| Formula | Space group | Functional | Remark | Result |
|---|---|---|---|---|
| sodium lead hafnium sulfide (Na2Pb3HfS6) | C2/m, monoclinic | DFT (r2SCAN) | - | computed energy band gap 1.82 eV |
| silver gallium antimonide (Ag6GaSb) | P4/mmm, tetragonal | DFT (r2SCAN) | metallic, and in good metals electrons carry most of the heat | Pugh ratio (K/G) 4.01; speed of sound (longitudinal) 3.58 km s⁻¹; shear wave velocity 1.55 km s⁻¹; average speed of sound 1.75 km s⁻¹; Debye characteristic temperature 198 K; glass limit of κ_lat 0.54 W m⁻¹ K⁻¹ |
| potassium gallium vanadium oxide (KGa2VO6) | C2/c, monoclinic | DFT (r2SCAN) | - | average atomic basin volume of potassium from Bader analysis 19.3 Å3; average atomic basin volume of gallium from Bader analysis 8.2 Å3; average atomic basin volume of vanadium from Bader analysis 7.7 Å3; average atomic basin volume of oxygen from Bader analysis 16.5 Å3 |
| scandium iron silicide (Sc2Fe3Si5) | P4/mnc, tetragonal | DFT (r2SCAN) | - | incompressibility 159 GPa |
| La6Sn2AsTe3 | C2/m, monoclinic | r2SCAN+rVV10 | - | Fermi-level DOS projected onto La 5d orbitals (per eV per La atom) 0.34; Fermi-level DOS projected onto La 4f orbitals (per eV per La atom) 0.048; Fermi-level DOS projected onto Sn 5s orbitals (per eV per Sn atom) 0.001; Fermi-level DOS projected onto Sn 5p orbitals (per eV per Sn atom) 0.14; Fermi-level DOS projected onto As 4s orbitals (per eV per As atom) 0.001; Fermi-level DOS projected onto As 4p orbitals (per eV per As atom) 0.038 |
| chromium arsenide | P6_3/mmc, hexagonal | DFT (r2SCAN) | - | worst-axis resistivity scaling figure of merit ρ0 × λ 39.2 ×10⁻¹⁶ Ω m² |
| Ba12Au5In | Immm | DFT (r2SCAN) | - | μ0M 0.00 T; Fermi-level spin polarization 0.0 % |
| Ta-V-W compound TaVW3 | Cmcm, orthorhombic | DFT (r2SCAN) | - | D(EF) with spin-orbit interaction 0.50 per eV per atom; binding energy per atom relative to free atoms (SOC included) 7.05 eV/atom |
| La-Mg-Ag compound LaMg6Ag2 | P4/mmm, tetragonal | DFT (r2SCAN) | - | shear modulus μ 16.1 GPa; E-modulus 43.4 GPa; Poisson's ratio σ 0.35; ρ 3.95 g/cc; bulk modulus −V(∂P/∂V) 47.7 GPa; universal elastic anisotropy (AU) 5.9 |
| strontium palladium bismuth arsenide (Sr2Pd4Bi3As) | P-4m2, tetragonal | hybrid DFT (HSE06) | - | computed band gap with SOC 0.00 eV |
| manganese cobalt boride (MnCoB2) | Amm2, orthorhombic | DFT (r2SCAN) | - | magnitude of the Co quadrupole coupling constant 62.3 MHz; highest NQR transition frequency for Co 13.2 MHz |
| Pd-Au-In compound PdAu4In2 | Cmmm, orthorhombic | DFT (r2SCAN) | - | Re εr at 633 nm wavelength -9.7; Im(ε) at 633 nm 14 |
| titanium palladium silicide (TiPdSi) | P2_1/m, monoclinic | DFT (r2SCAN) | - | Re εr at 633 nm wavelength 1.6; Im(ε) at 633 nm 27 |
| Zr6CON | P4_2nm, tetragonal | DFT (r2SCAN) | - | interband imaginary permittivity ε″ at 0.5 eV 38; interband imaginary permittivity ε″ at 0.75 eV 31; interband imaginary permittivity ε″ at 1 eV 28; interband imaginary permittivity ε″ at 1.25 eV 22; interband imaginary permittivity ε″ at 1.5 eV 18; interband imaginary permittivity ε″ at 2 eV 13 |
| LiHo3Ge2O8F2 | C2/c, monoclinic | DFT (r2SCAN) | - | occupation n_5d per Ho atom 1.1; VBM-referenced center of mass of the occupied Ho 5d partial DOS -2.78 eV; occupation n_4s per Ge atom 0.5; VBM-referenced center of mass of the occupied Ge 4s partial DOS -6.29 eV; occupation n_4p per Ge atom 1.0; VBM-referenced center of mass of the occupied Ge 4p partial DOS -3.53 eV |
| vanadium iridium silicide (VIrSi) | Pnma, orthorhombic | DFT (r2SCAN) | - | net magnetization 0.00 μ_B/atom |